an isolated pair of neutral Au and Pb atoms, lowest electronic state found, head-on collision, by centre-of-mass energy by scalar-relativistic LDA (remark: not checked against measurements; lacks spin-orbit coupling, which matters here) -> distance of closest approach (at 1 eV) 1.987 Å, distance of closest approach (at 3 eV) 1.918 Å, distance of closest approach (at 10 eV) 1.773 Å, distance of closest approach (at 30 eV) 1.576 Å, distance of closest approach (at 100 eV) 1.315 Å
hydroxylated α-Al$_{2}$O$_{3}$(0001) slab carrying 15.3 bridging OH groups per square nanometer of surface, Ti atom (bonded to 4 Cl, and to 3 O of the surface) of intact adsorbed TiCl4, coverage 0.73 per nm² by PBEsol ΔSCF on r²SCAN+rVV10 geometries (remark: its lab check passed, but had no case like this; its calibration, in a metal, may not carry over; less sure, as electrons probably drifted into a level that the hole pulls down; less sure for a transition metal in a compound) -> core-level Ti 2p3/2 binding energy (from the vacuum level of the adsorbate-free surface, calibrated to one measured line) 461.62 eV
4H-SiC in P63mc, Mo on Si's site, 4H polytype, quasi-cubic (k) Si site, neutral, 2 unpaired electrons, averaged over directions by r²SCAN + T-matrix and Boltzmann transport (remark: this method missed its lab check; leaves out scattering by the defect's spin or reorientation) -> threshold defect concentration (lowering the lattice thermal conductivity at 300 K by 10%) 1.6e+18 cm⁻³, threshold defect concentration (lowering the lattice thermal conductivity at 300 K by 50%) 5.1e+19 cm⁻³
aqueous oxidation of the Si-C bond of Si(OH)3-CH3 (a cluster model of a low-k organosilicate) by H2O2 with F⁻, 3 further explicit waters, etchant at 1 mol/L, its parts already together, multistep oxidation by ωB97M-V/SMD//B3LYP-D4 (remark: this method missed its lab check) -> Gibbs energy of the reactant complex relative to the separated reactants (25 °C) 7.0 kJ/mol, Gibbs energy of the first transition state relative to the separated reactants (Si-O forms and H transfer, 25 °C) 72.1 kJ/mol, Gibbs energy of the intermediate relative to the separated reactants (adduct, 25 °C) 62.3 kJ/mol, Gibbs energy of the product complex relative to the separated reactants (25 °C) -323.8 kJ/mol